{"compound": "monoclinic (P21/c) HfO2 with Al on 9.38% of the cation sites and V on 9.38% of the cation sites", "system": "stress-free, one quasi-random Hf26Al3V3O64 cell", "method": "r2SCAN", "remark": "not checked against measurements", "one third of the trace of the optical dielectric tensor": 4.74}
{"compound": "Pt(s) formation from Pt(CH₃)₂(CO)₂(g) and 2 N₂O(g) with 4 CO(g), 3 H₂(g) and 2 N₂(g) as by-products", "method": "r2SCAN+rVV10//rev-vdW-DF2", "remark": "this method missed its lab check, putting depositions too far uphill", "electronic reaction energy ΔEr [eV]": -0.51, "reaction free energy at 200 °C with each gas at 1 bar [eV]": -5.10, "reaction free energy at 300 °C with each gas at 1 bar [eV]": -5.88, "reaction free energy at 400 °C with each gas at 1 bar [eV]": -6.67}
{"compound": "CHOH(a) → CH(a) + OH(a), RuAl(110), Al/Ru termination", "method": "r2SCAN+rVV10//rev-vdW-DF2", "remark": "not checked against measurements; the slab's lower magnetic state isn't used", "energy of reaction with all species adsorbed separately [eV]": -1.25}
{"compound": "bare Ta(110) slab", "system": "C atom (in C8H13Pt; bonded to 3 H and Pt) of reacted Pt(MeCp)Me3 (split into C8H13Pt (on Ta) and CH3 (on Ta)), θ = 0.81 nm⁻²", "method": "RPBE ΔSCF on r2SCAN+rVV10 geometries", "remark": "its lab check passed, but had no case like this; other products may be lower", "C 1s binding energy (referenced to the Fermi level, calibrated to one measured line) [eV]": 283.37}
{"compound": "4H-SiC", "space_group": "P63mc", "system": "Tc on Si's site, 4H polytype, charge +1, spin 1, on the quasi-cubic site of Si, about C3v symmetry, nucleus: C with 4 Si at 1.89 to 1.92 Å, 3.08 Å from the atom with the most spin", "method": "HSE06", "¹³C Fermi contact term a [MHz]": -1.00, "b(¹³C) (where A∥ = a + 2b) [MHz]": 0.62, "spin-up minus spin-down electron count in the atom's Voronoi cell [electrons]": -0.004, "spin-up minus spin-down p occupation in the atom's PAW sphere [electrons]": -0.003}
{"compound": "wurtzite BeO with Mg on 16.7% of the cation sites", "system": "stress-free, one quasi-random Be40Mg8O48 cell", "method": "r2SCAN+rVV10", "mean u parameter": 0.3817}
{"compound": "ordered Hf₀.₅Zr₀.₅O₂", "space_group": "Pc", "system": "pair made of Ga on the Hf site and Ta on the Hf site, ordered alloy, lowest-energy configuration for each charge state", "method": "DD-r2SCAN", "remark": "not checked against measurements", "relaxation volume ΔV_rel of the 0 charge state [Å3]": -4.6, "strain derivative of the formation energy in charge state 0 under tensile biaxial strain in the (001) plane [meV/%]": 71, "strain derivative of the defect formation energy under uniaxial tension along [100], charge state 0 [meV/%]": -14}
{"compound": "cuprite (dicopper oxide)", "system": "pair made of Cl on the O site and Zn on the Cu site, global-minimum configuration found for each charge state", "method": "r2SCAN", "remark": "not checked against measurements", "relaxation volume in charge state +1 with the Fermi level at the valence band maximum [Å3]": 15.0, "relaxation volume for q = +1, EF at the CBM [Å3]": 17.9}
{"compound": "TiN", "space_group": "Fm-3m", "system": "(7 11 9) surface, unreconstructed, vicinal to Ti-ended (111), second lowest-energy edge termination in PBEsol at midway chemical potentials, whose least coordinated atom is Ti with 2 neighbours, stoichiometric", "method": "r2SCAN+rVV10 on rescaled PBEsol geometries", "remark": "not checked against measurements; run without spin, though a magnetic state lies lower", "surface energy σ (chemical potentials midway between the pure elements' limits) [J/m²]": 4.4}
{"compound": "Ta in place of Hf at the 180° domain wall on (100) in polar orthorhombic (Pca21) HfO2", "system": "with the tetragonal pattern reversed and the polar layers in register, charge +1, defect at (0, 0, 0) of the non-polar parent's cell, one defect per 51 Å² of wall", "method": "LDA on r2SCAN+rVV10 geometries", "remark": "not checked against measurements; uncorrected for its images' field, which can attract the wall", "defect binding energy at the domain wall, where positive values favour binding [eV]": 0.075, "magnitude of the energy change of the defect from one domain to the other [eV]": 0.001}
{"compound": "H/Ge(100)-(2×1) with H-Ge-Ge-H dimers", "system": "etch step (*Ge)2GeI2 + HI(g) → (*Ge)GeI3 + *GeH (HI breaking the Ge-Ge back bond; once the site has reacted with 1 HI), in-plane cell area of 1.28 nm²", "method": "HSE06-D3(BJ)//r2SCAN+rVV10", "remark": "not checked against measurements", "adsorption energy of the pre-reaction complex (negative if exothermic) [eV]": -0.37, "product energy relative to the separated reactants [eV]": -0.46}
{"compound": "amorphous In-Zn mixed oxide with a molar In-to-Zn ratio of 1:5", "system": "Zn atom (bonded to 4 O; 2.92 Å from the defect) at interstitial H (charge -1; as H on metal; nearest metals In at 1.8 Å, Zn at 2.7 Å, In at 2.8 Å, Zn at 2.9 Å and Zn at 2.9 Å)", "method": "HSE06 on r2SCAN geometries", "remark": "such values missed their lab check; a learned potential made the glass; usually not the lowest form at this charge; includes a lasting rearrangement of the glass", "⁶⁷Zn NQCC (C_Q) [MHz]": 23.9}
{"compound": "InP (indium(III) phosphide)", "system": "Pd on the In site, global-minimum configuration found for each charge state", "method": "DD-r2SCAN", "remark": "the same atoms are lower as another defect; the spin is unsure", "charge-state transition level (+1/0) referenced to the VBM [eV]": 0.14, "pressure coefficient of the energy separation from the VBM up to the (+1/0) level [meV/GPa]": 1, "pressure coefficient of EC − ε(+1/0) [meV/GPa]": 87}
{"compound": "surface reaction NH₃* → NH₂* + H* over Ir(111) at a Me-amd coverage of 2.5 per nm²", "system": "1.61 nm² cell, Me-amd: N,N'-dimethylacetamidinate", "method": "optB88-vdW//rev-vdW-DF2", "remark": "not checked against measurements", "energy of reaction with all species adsorbed separately [eV]": 0.20}
{"compound": "ligand dissociation on Si/Ti-terminated Ti₅Si₃(0001) (*Ti(cyclo[CCHCHCHCHCH])(C₆H₆) → *Ti(C₆H₆) + *cyclo[CCHCHCHCHCH])", "method": "rev-vdW-DF2", "remark": "this method missed its lab check; the program warned about an electronic state; a much lower path may exist", "activation energy (Ea) relative to the adsorbed reactant state [eV]": 1.46}
{"compound": "arsenic vacancy with O added, close to the interface between Al₂O₃ and Ga-terminated GaAs(001)", "system": "1.7 Å beneath interface 1 in GaAs, upper cation-terminated (001) GaAs–Al₂O₃ interface", "method": "r2SCAN", "remark": "one site in one model; shallow levels aren't counted", "charge state with minimum formation energy at the GaAs VBM [e]": 1, "q(EF = E_CBM), GaAs [e]": -1}
{"compound": "Si (elemental silicon)", "system": "pair made of Au at a substitutional site and a Cr interstitial, 0 charge state, S = 3/2, near-C3v symmetry", "method": "HSE06", "remark": "may be spin-contaminated; sensitive to the k-mesh", "total spin population on the Au atoms [electrons]": -0.22, "total spin population on the Cr atoms [electrons]": 3.73, "total spin population on the Si atoms [electrons]": -0.51}
{"compound": "wurtzite BeO", "space_group": "P63mc", "system": "Pb on Be's site", "method": "r2SCAN with HSE06 band edges", "ZPL position for electron capture by a center of charge +1 [eV]": 5.79, "structural relaxation energy after a defect of charge +1 captures an electron [eV]": 1.15, "average phonon energy ⟨ħω⟩ for electron trapping at a defect of charge +1 [meV]": 101, "lower limit on the Huang–Rhys factor for electron capture by a center of charge +1": 11.4, "classical nonradiative multiphonon (NMP) barrier for electron capture in charge state +1 [eV]": 4.71, "emission FWHM at 300 K for electron capture in charge state +1 [eV]": 0.82}
{"compound": "amorphous Ga-Zn mixed oxide with a molar Ga-to-Zn ratio of 2:1", "system": "Ga atom (bonded to 4 O; 2.63 Å from the defect) at interstitial H (charge +1; as a hydroxyl; nearest metals Ga at 2.2 Å, Ga at 2.4 Å, Ga at 2.6 Å, Ga at 3.1 Å and Zn at 3.3 Å)", "method": "r2SCAN", "remark": "not checked against measurements; a learned potential made the glass; without the cell's charged background, about 0.2 eV higher per unit of positive charge; with the core hole its sign may differ", "initial-state Ga 1s core-level binding energy shift relative to the Ga average in the defect-free film [eV]": -0.30, "change in the atom's initial-state Ga 1s binding energy on introducing the defect [eV]": 0.08}
{"compound": "tetragonal (P42/nmc) Hf0.5Zr0.5O2 with Ti on 12.5% of the cation sites", "system": "clamped to the polar phase's (111) plane at +2% biaxial strain, in its own lowest orientation, one quasi-random Hf14Zr14Ti4O64 cell", "method": "r2SCAN", "remark": "the same calculation in r2SCAN+rVV10 missed its lab check; the tetragonal cell is distorted, and is tetragonal only on average; linear only in small fields", "mean static relative permittivity at constant strain": 35.0, "clamped out-of-plane static dielectric constant, with the fourfold axis tilted about 55° from the normal": 33.4, "lowest principal static κ at fixed strain": 18.5, "intermediate principal clamped static permittivity ε^S": 38.4, "largest principal static relative permittivity ε^S": 48.2}
{"compound": "a shorted capacitor of wurtzite Al0.67Sc0.33N (0001) between Pt(111) electrodes", "system": "8 cation planes thick, ordered alloy with zigzag chains of the rarer cation, fcc Pt strained to fit the film, abrupt single-domain model, with Ga in place of all the outermost cations at its top interface, at the top electrode", "method": "spin-polarized r2SCAN+rVV10 on geometries relaxed without spin", "remark": "the same calculation in r2SCAN+rVV10 missed its lab check; includes any change in the interface's bonding", "n-type Schottky barrier for P away from the electrode relative to P toward it [eV]": -0.66}
{"compound": "the gas-phase ligand exchange Ni(CH2CHCH2)Cp + Al(N(CH3)2)3 → Ni(N(CH3)2)Cp + Al(CH2CHCH2)(N(CH3)2)2", "method": "ωB97X-D3(BJ)", "length of the first reactant's nickel–carbon bond undergoing reaction [angstrom]": 1.94, "Mayer bond order of the reacting Ni-C bond in the first reactant": 1.96, "Ni partial charge in the first reactant (Hirshfeld scheme) [e]": 0.10, "d(Al–N) of the reacting bond in the second reactant [angstrom]": 1.78, "Mayer bond order of the reacting Al-N bond in the second reactant": 1.11, "Hirshfeld charge of the aluminum atom in the second reactant [e]": 0.58}
{"compound": "IrCl₃···N₂H₄ precursor complex on the gas-phase protolysis pathway to Ir(NH₂NH)Cl₂ + HCl", "system": "2S+1 = 3", "method": "ωB97X-D3(BJ)", "H–Cl distance (bond formed in the reaction) [angstrom]": 2.83, "MBO of the H–Cl bond that forms in the reaction": 0.00}
{"compound": "a shorted capacitor of polar (Pca21) ZrO2 (001) between VO2-ended SrVO3(001) electrodes", "system": "8 cation planes thick, cubic perovskite SrVO3 strained to fit the film, abrupt single-domain model, polarization counted from cubic fluorite", "method": "PBEsol on r2SCAN+rVV10 geometries", "remark": "not checked against measurements; the electrode is strained by up to 6.3%; an electrode reconstructed; sensitive to spin", "internal electric field along the film normal (positive along the polarization) [MV/cm]": 7.8}